Q: What does hybrid DFT (HSE06) give for orthorhombic MgPb2SSe2 [Imm2, no. 44] (-0.75% [100] uniaxial strain)?
A: The calculated bandgap is 0.92 eV.

Task: estimate the hybrid DFT (HSE06) result for cubic AgHf2Pd [Fm-3m, no. 225].
Answer: E_f -0.24 eV per atom

Q: What does PET-OMat-S (machine-learned potential) give for rhombohedral CaHgI2 [R-3m, no. 166] (biaxially strained by +1.5% in the (11-20) plane)?
A: The strain energy per atom is 0.690 meV/atom and the average in-plane stress (tensile positive) is 0.149 GPa.

Q: What does MACE-MPA-0 (machine-learned potential) give for tetragonal AuCl3Cs3K [P4/mmm, no. 123]?
A: The mean atomic volume is 42.4 Å^3/atom.